Calculations on m-HfO2 (P21/c) (stress-free) with r2SCAN (remark: not checked against measurements) yield a ΔE vs. Pca2_1 of -61.7 meV per formula unit. Calculations on the reaction cyclo[C(CH)CCHCHCH]* → cyclo[C(C)CCHCHCH]* + H* on Al/Sc-terminated Al3Sc(111) with harmonic transition-state theory on optB88-vdW//rev-vdW-DF2 (remark: the same calculation in rev-vdW-DF2 missed its lab check on barriers) yield a log10 of the forward rate coefficient in s⁻¹ at 200 °C of 0.5, a log10 of the forward rate coefficient in s⁻¹ at 300 °C of 2.7, a log10 of the forward rate coefficient in s⁻¹ at 400 °C of 4.3 and a common logarithm of the rate constant of the back reaction in s⁻¹ per site, at 300 °C and unit coverages of 6.5. Calculations on Si vacancy in CaSi [Cmcm] with r2SCAN yield a relaxation volume in a 192-site supercell of 3.1 Å^3 and a shortest vacancy–Si distance of 2.45 Å. Calculations on a Ga atom (bonded to 4 O and 1 H; to 5 O without the defect; 1.71 Å from the defect) at an O vacancy holding one H (charge -1; as H on metal; the missing O was bonded to 1 In, 1 Ga and 2 Zn; nearest metals Zn at 1.9 Å, Ga at 1.9 Å, In at 2.3 Å, Zn at 2.4 Å and Ga at 3.5 Å) in underdense amorphous InGaZnO4 of density 5.53 g/cm³ with r2SCAN (remark: such values missed their lab check; a learned potential made the glass; it may ionize in a larger cell; metals trap two of the electrons, and in HSE06 such forms are almost never as stable as charge +1) yield a ⁷¹Ga quadrupolar coupling constant C_Q of -11.6 MHz and an EFG asymmetry parameter η of 0.73. With HSE06 + Boltzmann transport with a constant mean free path, we obtain for monoclinic B4 La2 Ni5 [C2/m] (r2SCAN structure, axes b < c < a) (remark: not checked against measurements) a transverse orbital magnetoresistance Δρ/ρ at Bλ = 100 T nm (averaged over three axes) of 0.99 %, a transverse orbital magnetoresistance Δρ/ρ at Bλ = 1000 T nm (averaged over three axes) of 38 %, a longitudinal orbital MR (three-axis average, field × mean free path = 100 T nm) of 0.42 % and a longitudinal orbital MR (three-axis average, field × mean free path = 1000 T nm) of 15 %. With PBEsol, we obtain for O at the [1-100](11-22) STGB in hcp Ru (tilt axis [1-100], boundary plane (11-22)) (one solute atom per 0.95 nm²) (remark: only its sign in r2SCAN was checked against measurements) a Rice-Wang strengthening energy per solute atom (positive = strengthening, negative = embrittling), solute left at its as-cleaved site of -3.74 eV. With transition-state theory on HSE06//r²SCAN+rVV10 with r²SCAN+rVV10's prefactor, we obtain for a single C adatom on bare AlN(10-10) (remark: the same calculation in r2SCAN+rVV10 missed its lab check on barriers) a per-path rate constant for hopping in the direction with the second-lowest barrier at 25 °C of 1.5e-33 s⁻¹, a per-path rate constant for hopping in the direction with the second-lowest barrier at 100 °C of 2.5e-24 s⁻¹, a per-path rate constant for hopping in the direction with the second-lowest barrier at 250 °C of 8.4e-14 s⁻¹ and a per-path rate constant for hopping in the direction with the second-lowest barrier at 400 °C of 5.8e-08 s⁻¹. Calculations on Ta(CH3)3Cl2 + SiH4 → Ta(SiH3)(CH3)3Cl + HCl (silylation, gas phase) with PW6B95-D3(BJ)//ωB97X-D3(BJ) (remark: not checked against measurements) yield an enthalpy of reaction at 298 K of 178.0 kJ/mol. With LDA, we obtain for an 8-layer MoS2 nanosheet with atomic planes ordered AbA BcB CaC AbA BcB CaC AbA BcB from bottom to top (sites lettered from the bottom, anions in capitals) (remark: not checked against measurements) a VBM energy with the top-side vacuum level set to zero of -5.535 eV and a conduction band minimum relative to the top vacuum level of -5.054 eV. With HISS, we obtain for an O vacancy near the interface of amorphous SiO2 on amorphous InGaZnO4 (3.1 Å into the amorphous InGaZnO4 from interface 2, at a site bonded to 1 Ga + 1 In + 1 Zn) (remark: one site in one model; shallow levels aren't counted; a lower structure may be missing) a stable charge state at the a-InGaZnO4 VBM of 2 e and a q(E_F = E_CBM), a-InGaZnO4 of 0.00 e. With RPBE//r²SCAN+rVV10, we obtain for the etch step (*Ge)2(*GeH)GeH + H2O(g) → (*Ge)2(*GeH)Ge(OH) + H2(g) (H2O replacing H) on Ge(100)-(2×1), with one H on each dimer atom (1.28 nm² cell) (remark: not checked against measurements) a ΔE_ads prior to reaction (< 0 when bound) of 0.08 eV, an energy of reaction for infinitely separated reactants and products of 0.10 eV, a reaction energy from separated reactants to adsorbed products of 0.13 eV and a desorption energy E_des of the volatile product of -0.03 eV. With RPBE, we obtain for Mn substituting for Rh at the Σ3 (111)[1-10] symmetric tilt grain boundary in RhAl with the CsCl structure (one solute atom per 0.61 nm²) (remark: not checked against measurements) an energy of the solute at its most stable segregation site minus that on a substitutional site in bulk RhAl of 0.03 eV. Calculations on Ni(iPr-amd)2 adsorbed on Al/Ni-terminated NiAl(110) (iPr-amd: N,N'-diisopropylacetamidinate) with detailed balance with unit sticking on r²SCAN+rVV10//rev-vdW-DF2 (remark: the same calculation in rev-vdW-DF2 missed its lab check on binding energies) yield a common logarithm of the desorption rate coefficient k_des in s⁻¹ at 200 °C of -1.9, a common logarithm of the desorption rate coefficient k_des in s⁻¹ at 300 °C of 2.2 and a common logarithm of the desorption rate coefficient k_des in s⁻¹ at 400 °C of 5.0. Calculations on an O atom (in Cl3H2HfO3Zr; bonded to H and Zr; accepting an H bond from O) of the adsorbed product of the step Zr-O-H* + HfCl4 → Zr-O-HfCl3* + HCl (earlier: ZrCl4 binds at O-H and loses Cl as HCl, then H2O replaces the grafted group's Cl with OH, releasing HCl (three times)) on (101)-oriented α-cristobalite SiO2 with a single-silanol surface concentration of 4.9 × 10¹⁴ cm⁻² (coverage 0.61 per nm²) with HSE06 ΔSCF on r²SCAN+rVV10 geometries (remark: not checked against measurements; the product may have lower forms) yield an oxygen 1s core-electron binding energy shift (ΔCEBE) from O bonded to 2 H in gaseous H2O of -1.81 eV. Calculations on the dissociation step *SiI(CH3)3 → *SiI(CH3)2 + *CH3 on the (111) facet of Cu with harmonic transition-state theory on r²SCAN+rVV10//rev-vdW-DF2 (remark: the same calculation in rev-vdW-DF2 missed its lab check on barriers; an adsorbate has partly split; only an estimate, as no saddle converged) yield a common logarithm of the rate constant of the back reaction in s⁻¹ per site, at 300 °C and unit coverages of 2.2. Calculations on an O atom (bonded to 3 In at 2.05 to 2.19 Å) in amorphous InGaZnO_x (In/Ga/Zn molar ratio 5/1/3) (defect-free, quenched sample 3) with HSE06 on r²SCAN geometries (remark: such values missed their lab check; a learned potential made the glass) yield a C_Q (e²qQ/h) of ¹⁷O of 6.43 MHz. Calculations on the gas-phase dissociative ionization e⁻ + SeH(OiPr) → SeH + OiPr⁺ (rearranged) + 2 e⁻ with CCSD(T)//ωB97X-D3(BJ) (remark: not checked against measurements) yield a thermochemical reaction threshold ΔE(0 K) of 7.93 eV. Calculations on the nitrogen interstitial in zinc-blende gallium(III) arsenide (charge 0, spin 1/2, about C2v symmetry, nucleus: Ga with 4 As at 2.43 to 2.45 Å, 5.8 Å from the atom with the most spin, mean of 4 alike) with DD-PBE0 on HSE06 geometries yield a local spin population from Voronoi analysis of 0.009 electrons. With r²SCAN on r²SCAN+rVV10 geometries, we obtain for a C atom (bonded to 2 H, C and S) of intact adsorbed BuSH on RuAl(110) (clean surface) (coverage 1.00 per nm²) (remark: at best metastable, as a reacted form is lower) a ground-state Bader charge of C of -0.09 e, a final-state partial charge on C from Bader analysis, including the charge of the core hole of -1.08 e and a Bader electron gain ΔN of the adsorbate in response to core ionization (overestimates the transferred charge) of 0.71. Calculations on a gallium-vacancy complex in c-elemental silicon (in the lowest form on its migration path) with PBEsol (remark: the same calculation in r2SCAN missed its lab check) yield a lowest principal value of the force dipole tensor at defect charge q = 0 (positive when it dilates the crystal) of -13.7 eV, an intermediate eigenvalue of the elastic dipole tensor in charge state 0 (positive for lattice expansion) of -8.8 eV and an elastic dipole tensor, max. principal value (q = 0, > 0 for expansion) of -2.4 eV. With HSE06 on r²SCAN+rVV10 geometries, we obtain for polar orthorhombic (Pca21) Hf0.5Zr0.5O2 with Al on 6.25% of the cation sites, Sc on 6.25% of the cation sites and compensating vacancies on 3.12% of the O sites (stress-free, one quasi-random Hf14Zr14Al2Sc2O62 cell, uniform polarization reversal through the tetragonal structure) (remark: a more distorted form of the stress-free polar phase is lower) a calculated bandgap energy (at the transition state) of 5.14 eV. With r²SCAN+rVV10, we obtain for Pca2₁ HfO2 with 3.12% Ba on cation sites, compensated by vacancies on 1.56% of O sites (clamped to the polar phase's (111) plane at -1% biaxial strain, in its own lowest orientation, one quasi-random Hf31BaO63 cell) (remark: not checked against measurements) an energy relative to the polar o-phase (Pca2_1) film of 0.0 meV per formula unit. With binary-encounter-Bethe (BEB) theory on Hartree-Fock orbitals with an ωB97M-V threshold, we obtain for gaseous GeCl2(NMe2) (name: dichloro(dimethylamido)germanium) (remark: not checked against measurements; its ionization threshold is unsure) a k_iz (Maxwellian, T_e = 2 eV) of 4.1e-16 m³/s, a k_iz (Maxwellian, T_e = 3 eV) of 3.2e-15 m³/s, a k_iz (Maxwellian, T_e = 5 eV) of 2.1e-14 m³/s and a k_iz (Maxwellian, T_e = 10 eV) of 1.1e-13 m³/s. Calculations on the gas-phase reaction ZnCl(hmds) → ZnCl + hmds (hmds: bis(trimethylsilyl)amido) with r²SCAN-D4//PBE0-D3(BJ) (remark: not checked against measurements) yield a reaction enthalpy for bond cleavage at 298 K of 362.5 kJ/mol. Calculations on aqueous [Cu(C3H10N2)(H2O)]⁺ (distorted trigonal planar, singlet, ligand bound by 2 amine N; ligand, in any protonation state: 1,3-diaminopropane) with ωB97M-V/SMD//B3LYP-D4 with no outer waters yield a highest occupied orbital eigenvalue ε_H of -8.133 eV, an E(LUMO) (may correspond to a diffuse state) of 0.602 eV, a continuum-model energy of solvation of -229.5 kJ/mol and a dipole moment (origin at the center of mass) of 3.04 D. With r²SCAN+rVV10, we obtain for a C atom (bonded to 3 H and N; one of 4 alike) of intact adsorbed Zr(NEtMe)4 on MgO(100) (clean surface) (coverage 0.71 per nm²) a length of the shortest carbon–hydrogen bond of 1.09 Å, a largest bond length d(C–H) of 1.10 Å, a bond distance R(C–N) of 1.46 Å and a vertical offset Δz from the highest non-H atom of the pre-adsorption surface of 3.0 Å. With r²SCAN+rVV10//rev-vdW-DF2, we obtain for Ni(iPr-amd)2 adsorbed on Ni/Si-terminated NiSi(111) (iPr-amd: N,N'-diisopropylacetamidinate) (remark: the same calculation in rev-vdW-DF2 missed its lab check on binding energies) a G_ads (harmonic), 10 Pa, 200 °C of -2.13 eV, a G_ads (harmonic), 10 Pa, 300 °C of -1.77 eV and a G_ads (harmonic), 10 Pa, 400 °C of -1.41 eV. Calculations on the reaction SiI2* → SiI* + I* on Si-terminated IrSi(011) (axes b < a < c) with optB88-vdW//rev-vdW-DF2 (remark: the same calculation in rev-vdW-DF2 missed its lab check) yield an intrinsic activation energy of the surface step, from the adsorbed reactant of 0.30 eV and a transition-state energy referenced to the vapor-phase reactant of -2.97 eV. With optB88-vdW//rev-vdW-DF2, we obtain for the elementary step CH3CH2CH3* → CH3CH2CH2* + H* on the Si-terminated (011) surface of MnP-type RhSi (axes b < a < c) (remark: not checked against measurements) a ΔE of reaction with adsorbates at infinite separation of -0.30 eV. Calculations on Fe on Ga's site in wurtzite GaN [P63mc] (charge +1, 4 unpaired electrons, no free-carrier scattering, 1e20 defects/cm³, averaged over directions) with PBEsol (partly with r²SCAN force constants) + T-matrix and Boltzmann transport (remark: the same calculation in r2SCAN missed its lab check on dopants that give free carriers; the defect's scattering is probably a little low; leaves out scattering by the defect's spin or reorientation; from a small supercell, whose images affect the defect strongly; sensitive to a small gap between the defect's levels) yield a phonon thermal conductivity at 200 K of 155 W/mK, a phonon thermal conductivity at 400 K of 88.4 W/mK and a phonon thermal conductivity at 600 K of 63.5 W/mK. Calculations on the reaction Zn(hfac)* → Zn* + hfac* on Rh(111) (hfac: hexafluoroacetylacetonate) with harmonic transition-state theory on rev-vdW-DF2 (remark: this method missed its lab check on barriers) yield a log10 of the forward rate coefficient in s⁻¹ at 200 °C of 10.8, a log10 of the forward rate coefficient in s⁻¹ at 300 °C of 11.2, a log10 of the forward rate coefficient in s⁻¹ at 400 °C of 11.4 and a common logarithm of the rate constant of the back reaction in s⁻¹ per site, at 300 °C and unit coverages of 11.2. Calculations on gaseous Li(OH) (name: hydroxolithium) with binary-encounter-Bethe (BEB) theory on Hartree-Fock orbitals with an ωB97M-V threshold (remark: not checked against measurements) yield a k_iz (Maxwellian, T_e = 2 eV) of 2.8e-16 m³/s, a k_iz (Maxwellian, T_e = 3 eV) of 1.7e-15 m³/s, a k_iz (Maxwellian, T_e = 5 eV) of 8.8e-15 m³/s and a k_iz (Maxwellian, T_e = 10 eV) of 3.7e-14 m³/s.